[DFT (PBEsol)] Mg4TiSnO8 (P-1), -1.5% biaxial strain parallel to (001) (remark: doubtful): hole effective mass (harmonic mean over directions) = 2.124 mₑ